Calculated properties

ReSSe₇W₃ (space group P1, #1), Mo_W defect (next to 2 S and 4 Se), site fraction 1/6 | SCAN+rVV10 (remark: doubtful: the cells may differ in a second way, such as a distortion that only some of them made, so their differences needn't come from the stated change) | density of states within about 0.4 eV of the Fermi level: 0.167 states/eV per atom